DFT results

Hf2N2Se (Immm) | WC (remark: doubtful: it includes the strain energy of another functional's geometry) | ΔE_f: -1.7 eV per atom
GaRh7 (Fm-3m) | PBEsol+SOC (remark: doubtful: it includes the strain energy of another functional's geometry) | ΔE_f: -0.2 eV per atom
CdPb3Te4 (Cmmm) | DFT (PBEsol) | ΔE_f: -0.3 eV per atom
LuO4Ta (I-4m2) | r2SCAN meta-GGA | ΔE_f: -3.5 eV per atom
Cu3N (P6_322) | HSE06 hybrid DFT (remark: doubtful: it includes the strain energy of another functional's geometry) | ΔE_f: 0.5 eV per atom [expt.: Cu3N (Pm-3m): formation enthalpy = 75 kJ/mol (298 K)]
Mg3Rh4Zr (R-3m) | r2SCAN meta-GGA | ΔE_f: -0.7 eV per atom
Bi2O7Sr2 (Imma) | DFT (PBEsol) | ΔE_f: -1.8 eV per atom
Ga2NbTa2 (P4/mbm) | HSE06 hybrid DFT | ΔE_f: -0.4 eV per atom
AuGeYZn2 (I4mm) | MS2 (remark: doubtful: it includes the strain energy of another functional's geometry) | ΔE_f: -0.6 eV per atom
La4S2SeSn (I-4m2) | r2SCAN meta-GGA | ΔE_f: -2.0 eV per atom
MgTe4Zn3 (P3m1) | BLYP | ΔE_f: -0.7 eV per atom
CFe2Ga (C2/m) | DFT (PBEsol) (remark: not the ground state; doubtful: it relaxed to a cell whose proportions differ from the given one's by over 8%) | ΔE_f: -0.1 eV per atom